{"formula": "Cu2Ru3TaTi4", "sg": "No. 8", "xc": "r²SCAN", "density of states within about 0.4 eV of the Fermi energy [states/eV per atom]": 0.618}
{"formula": "Pt9CrSc2", "sg": "No. 123", "case": "neutral B interstitial defect, 24-atom supercell", "xc": "GGA-PBEsol", "density of states within about 0.4 eV of the Fermi energy [states/eV per atom]": 0.680, "spin polarization P close to the Fermi level [%]": 42.11, "total spin moment per cell [μB]": 5.677, "highest spin moment of any atom [μB]": 2.968}
{"formula": "Ni7PdFe4", "sg": "No. 2", "case": "neutral Ni vacancy (site 1 of 4), 24-atom supercell", "xc": "r²SCAN+rVV10", "density of states within about 0.4 eV of the Fermi energy [states/eV per atom]": 0.773, "spin polarization P close to the Fermi level [%]": -62.81, "total spin moment per cell [μB]": 33.99, "highest spin moment of any atom [μB]": 3.152}
{"formula": "cubic Al3Ti", "case": "Pb substituting for Ti, dopant: Pb, 6.25%", "xc": "GGA-PBEsol", "density of states within about 0.4 eV of the Fermi energy [states/eV per atom]": 0.556}
{"formula": "L21 AlCo2Ta", "case": "Cd substituting for Al, substitution level 1/8", "xc": "optB86b-vdW", "density of states within about 0.4 eV of the Fermi energy [states/eV per atom]": 0.578, "total spin moment per cell [μB]": 14.46, "highest spin moment of any atom [μB]": 0.913}
{"formula": "AuPd2Cr", "sg": "No. 123", "case": "Mo substituting for Cr, substitution level 1/8", "xc": "r²SCAN+rVV10", "density of states within about 0.4 eV of the Fermi energy [states/eV per atom]": 0.743, "spin polarization P close to the Fermi level [%]": 66.01, "total spin moment per cell [μB]": 26.82, "highest spin moment of any atom [μB]": 3.728}
{"formula": "Ti3HfC2", "sg": "No. 194", "case": "neutral Hf-on-Ti antisite (3-fold site), 48-atom supercell", "xc": "r²SCAN", "density of states within about 0.4 eV of the Fermi energy [states/eV per atom]": 0.571}
{"formula": "Mo3TaSe6Te2", "sg": "No. 187", "xc": "HISS", "density of states within about 0.4 eV of the Fermi energy [states/eV per atom]": 0.236}
{"formula": "Pd7ScP2", "sg": "No. 139", "xc": "mBEEF", "density of states within about 0.4 eV of the Fermi energy [states/eV per atom]": 0.353}
{"formula": "NbW3S5Te3", "sg": "P3m1", "xc": "optB86b-vdW", "density of states within about 0.4 eV of the Fermi energy [states/eV per atom]": 0.286}
{"formula": "Sc3Si5", "sg": "No. 157", "case": "neutral Si self-interstitial, 24-atom supercell", "xc": "AM05", "remark": "doubtful: the average over energy may be far from the value at the Fermi level itself, and can even change the other way", "density of states within about 0.4 eV of the Fermi energy [states/eV per atom]": 0.407}
{"formula": "Cu4Ag3", "sg": "No. 146", "case": "neutral Ag vacancy, 28-atom supercell", "xc": "HISS", "density of states within about 0.4 eV of the Fermi energy [states/eV per atom]": 0.224}
{"formula": "Al2MoCr3V6", "sg": "No. 107", "xc": "HSE06", "density of states within about 0.4 eV of the Fermi energy [states/eV per atom]": 0.491, "mixing enthalpy with respect to P4/mmm V3Cr2Al and P4/mmm V3Mo2Al [meV per atom]": 19.99}
{"formula": "AgTi4C3", "sg": "No. 194", "case": "B substituting for C (site 2 of 2), dopant: B, 16.7%", "xc": "r²SCAN+rVV10", "density of states within about 0.4 eV of the Fermi energy [states/eV per atom]": 0.502}
{"formula": "ScNi5", "sg": "P6/mmm", "xc": "LDA", "density of states within about 0.4 eV of the Fermi energy [states/eV per atom]": 1.107, "spin polarization P close to the Fermi level [%]": -22.59}
{"formula": "SnPdLa", "sg": "No. 157", "case": "neutral Pd-on-Sn antisite, 27-atom supercell", "xc": "HSE06", "density of states within about 0.4 eV of the Fermi energy [states/eV per atom]": 0.385}
{"formula": "Pt2FeTa", "sg": "No. 123", "xc": "r²SCAN", "density of states within about 0.4 eV of the Fermi energy [states/eV per atom]": 0.641, "spin polarization P close to the Fermi level [%]": -0.06, "highest spin moment of any atom [μB]": 2.268}
{"formula": "YAg5", "sg": "F-43m", "case": "neutral Y vacancy, 24-atom cell", "xc": "HISS", "density of states within about 0.4 eV of the Fermi energy [states/eV per atom]": 0.399}
{"formula": "BiMg15", "sg": "No. 187", "xc": "r²SCAN", "density of states within about 0.4 eV of the Fermi energy [states/eV per atom]": 0.405}
{"formula": "TaSi2", "sg": "No. 153", "case": "Sc substituting for Ta, substitution level 1/9", "xc": "HSE06", "density of states within about 0.4 eV of the Fermi energy [states/eV per atom]": 0.218}
{"formula": "Zr2Cu2P3", "sg": "P-1", "case": "O substituting for P (next to 4 Cu and 3 Zr), 1 in 12", "xc": "r²SCAN", "density of states within about 0.4 eV of the Fermi energy [states/eV per atom]": 0.349}
{"formula": "Pd3Ti2", "sg": "No. 63", "case": "(010)-oriented surface, d_slab = 4.7 Å", "xc": "optPBE-vdW", "density of states within about 0.4 eV of the Fermi energy [states/eV per atom]": 1.045}
{"formula": "Sn4S3Se3Te2", "sg": "Pm", "case": "neutral Sn-on-Te antisite (site 2 of 2), 24-atom cell", "xc": "SOGGA11", "density of states within about 0.4 eV of the Fermi energy [states/eV per atom]": 0.229}
{"formula": "Nb2Zr4Hf2CN7", "sg": "No. 8", "case": "distant dopant pair", "xc": "optB88-vdW", "density of states within about 0.4 eV of the Fermi energy [states/eV per atom]": 0.359}